DFT results

Compound	Symmetry	Case	Method	Result
antiperovskite Ba3SnO	Pm-3m	+2.4% biaxial strain in the (110) plane	r²SCAN	ΔE vs. the undeformed cell 9.376 meV per atom; mean in-plane normal stress in the tension-positive convention 1.899 GPa
C34H24Se2	C2/c	-	HSE06+D3(BJ)	mean atomic volume 9.9 Å³ per atom
Zr2TiHfO2	Pm	Pm-type order, 46% pairs of dissimilar atoms	GGA-PBEsol	density of states N(E) averaged over approximately E_F ± 0.4 eV 0.405 states/eV per atom
OsCsF6	R-3m	under uniaxial strain of -0.5% in the [1-100] direction	TPSS	magnetic moment 0.38 μ_B/atom
CuAu-ordered InCuS2	-	under uniaxial strain of +1% in the [110] direction	MS2	ΔE vs. the undeformed cell 0.234 meV per atom; uniaxial stress σ (positive in tension) 0.416 GPa
AlB2-type HfB2	-	+3% [0001] uniaxial strain, lateral dimensions fixed	GGA-PBEsol	density of states N(E) averaged over approximately E_F ± 0.2 eV 0.102 states/eV per atom; ΔE vs. the undeformed cell 12.35 meV per atom; uniaxial stress σ (positive in tension) 13.39 GPa
Mg5Sr	P6/mmm	-	BLYP	E_form -0.11 eV atom⁻¹
SbSO	I4/mmm	at 6 GPa	SevenNet-0 (machine-learned potential)	mean atomic volume 16.4 Å³ per atom
Tm3PbSi	Pm-3m	-	r²SCAN	density of states N(E) averaged over approximately E_F ± 0.2 eV 2.873 states/eV per atom; spin polarisation of the electronic states near the Fermi level -95.13 %; maximum local spin moment 1.573 μB
PbSiO3	Pmmn	on the lattice of PbCO3	r2SCANh	theoretical minimum direct band gap 4.842 eV; optical transition energy (median) 8.763 eV
Ni8Fe3Mn	Fmmm	-	MACE-MPA-0 (machine-learned potential)	modulus of rigidity (Hill average) 96.51 GPa; Young's modulus (Voigt–Reuss–Hill average) 246.8 GPa; ν_H 0.279; speed of sound (longitudinal, polycrystalline) 6.089 km/s; v_t (polycrystal) 3.374 km/s; θ_D from elastic constants 498.7 K
SnZn3O	Pm-3m	-	r²SCAN	theoretical band gap 0.00 eV